Computed values

* Ge(100)-(2×1), with one OH and one H on each dimer, and every OH on the same side of the row, F atom (bonded to Ge of the surface; F-surface Ge 1.80 Å) of reacted ClF3 (split into ClF (with no bond to the surface) and 2 × F (on Ge)), coverage 0.78 per nm²: r2SCAN on r2SCAN+rVV10 geometries (remark: other products may be lower) Bader effective charge of fluorine in the ground state -0.70 e, Q_Bader of F (final state, incl. core-hole charge) -0.03 e, Bader electrons gained by the adsorbate upon core-hole creation (overestimates the charge transfer) 0.26
* bare anatase TiO2(101), F atom (bonded to H, and to Ti of the surface; donating an H bond to O) of intact adsorbed HF, coverage 0.86 per nm²: r2SCAN on r2SCAN+rVV10 geometries Bader effective charge of fluorine in the ground state -0.80 e, Q_Bader of F (final state, incl. core-hole charge) -0.03 e, Bader electrons gained by the adsorbate upon core-hole creation (overestimates the charge transfer) 0.17
* added fluorine atom in amorphous TaN, single cell, lowest-energy site, Ta neighbors at 2.23, 2.31 and 2.33 Å: r²SCAN (remark: a most stable site has a host atom moved to another place, and a lower one may have been missed; a learned potential made the glass) F Bader charge -0.80 e, estimated partial volume per F atom 1.3 Å^3, max. host atom displacement (N moves most) 1.83 angstrom
* surface-hydroxylated m-HfO₂(001) (7.6 OH_br/nm²), F atom (bonded to Hf of the surface; F-surface Hf 1.97 Å) of reacted NF3 (split into NO (with O from the slab, on O) and 3 × F (on Hf)), coverage = 0.95/nm2: r2SCAN on r2SCAN+rVV10 geometries (remark: other products may be lower) Bader effective charge of fluorine in the ground state -0.74 e, Q_Bader of F (final state, incl. core-hole charge) 0.02 e, Bader electrons gained by the adsorbate upon core-hole creation (overestimates the charge transfer) 0.23
* fluorinated wurtzite ZnO(10-10) (F coverage 11.9 nm⁻²), F atom (in F6W; bonded to W; one of 2 alike) of reacted WF6 (split into F5W (on O and Zn) and F (on Zn)), coverage = 0.75/nm2: r2SCAN on r2SCAN+rVV10 geometries (remark: the surface is metastable, as it has a lower form; other products may be lower) Bader effective charge of fluorine in the ground state -0.56 e
* HfN (Fm-3m), F on N's site at the coherent twin boundary through the cations on (111): r²SCAN Bader charge of F at the site nearest the fault plane -0.93 e, nearest-neighbour distance of F at the site closest to the fault plane 2.361 angstrom, Q_Bader(F), far from the fault -0.94 e, nearest-neighbor distance of F far from the fault 2.456 angstrom, relaxation volume Ω_rel in the bulk-like region distant from the fault 4.6 Å^3
* tungsten disilicide (I4/mmm), interstitial F (Fᵢ) diffusion, F surrounded by 2 Si and 2 W at the rate-determining saddle point for three-dimensional diffusion: r²SCAN Bader charge on F -0.99 e, V_Bader(F) 7.9 Å^3
* bare Cu(111), F atom (bonded to Ga) of intact adsorbed GaF3, coverage 1.14 per nm²: r2SCAN on r2SCAN+rVV10 geometries Bader effective charge of fluorine in the ground state -0.71 e, Q_Bader of F (final state, incl. core-hole charge) 0.00 e, Bader electrons gained by the adsorbate upon core-hole creation (overestimates the charge transfer) 0.68